Formula, Symmetry, System, Functional, Remark, m_e* [m0], experiment
SrMgPH, No. 187, -, LDA, doubtful: the cell's symmetry or starting geometry may have kept it from a lower structure, 0.32, -
cubic KTO, -, -, MS0, -, 0.41, "electron mass = 0.8 m_e (perovskite, density-of-states, Seebeck coefficient)"
CsRbHfF4Br2, P2/m, 2 + 2 superlattice, WC, doubtful, 3.69, -
Na2SrSeS, No. 164, 4:4 superlattice, HSE06, -, 0.26, -
MgZnC, No. 123, 2:2 superlattice, r2SCAN, -, 0.31, -
Na2SrCaSb2, P-4m2, 4 + 4 superlattice, r2SCAN, doubtful, 0.63, -
Ba2BiSbO6, Cm, 2 + 2 superlattice, PBEsol, -, 0.25, -
CdZn5S6, No. 146, -, GLLB-SC, -, 0.20, -
α-platinum dioxide, No. 164, -, r²SCAN+rVV10, -, 0.86, -
MgHgCd2Se4, No. 17, 2:2 superlattice, HSE06, -, 0.12, -
CdSiN2, No. 122, -, PBEsol+D3(BJ), -, 0.31, -
wolframite-type MgMoO4, P2/c, -, SCAN+rVV10, -, 1.81, -